Within HSE06, a (010) slab of Ba1 In1 Zn1 [No. 12] (7.5 Å film) (remark: doubtful: it includes the strain energy of another functional's geometry) is found to have a surface energy per unit area of 0.56 J/m².
Within PBEsol, a (100) slab of Co2 Si2 Y1 [No. 139] (3.8 Å film) is found to have a surface energy per unit area of 2.32 J/m².
Within PBEsol, a (100) slab of Ni2 Pt1 Rh1 [No. 119] (7.3 Å film) is found to have a surface energy per unit area of 2.52 J/m².
A (11-20) slab of Ni1 Sb2 Sn1 [No. 156] (8.2 Å film) was studied in mBEEF (remark: doubtful: it includes the strain energy of another functional's geometry), where its surface energy per unit area equals 0.05 J/m².
Within PBEsol, the (10-11) surface of MoPd4 [R-3m] (9.5 Å film) is found to have a surface energy per unit area of 2.12 J/m².
Within PBEsol, the (110) surface of BaScCuTe3 [P21/m] (7.6 Å film) is found to have a surface energy per unit area of 0.44 J/m².
The (001) surface of YScN2 [I41/amd] (7.0 Å film) was studied in MS2 (remark: doubtful: it includes the strain energy of another functional's geometry), where its surface energy per unit area equals 1.21 J/m².
Within vdW-DF3-opt1, a (110) slab of Pt3 Rh5 [No. 123] (9.6 Å film) (remark: doubtful: it includes the strain energy of another functional's geometry) is found to have a surface energy per unit area of 2.63 J/m².
Within PBEsol, a (110) slab of Ge1 La1 Pt1 Si1 [No. 11] (9.0 Å film) is found to have a surface energy per unit area of 1.47 J/m².
A (11-20) slab of Ca1 Ge2 La1 Ni4 [No. 187] (8.1 Å film) was studied in PET-OMat-S (machine-learned potential), where its surface energy per unit area equals 1.19 J/m².
A (100) slab of Ca1 Co2 Si2 [No. 139] (9.6 Å film) was studied in r2SCAN, where its surface energy per unit area equals 2.01 J/m².
Within r2SCAN+SOC, a (11-20) slab of In2 Mg1 Rh3 [No. 164] (8.9 Å film) is found to have a surface energy per unit area of 1.62 J/m².